DFT results

Calculations on the (10-10) surface of Pd6Cu2Ge (P-62m) (12.5 Å film) with DFT (r2SCAN) yield a DOS within ~0.2 eV of EF of 0.423 states/eV per atom.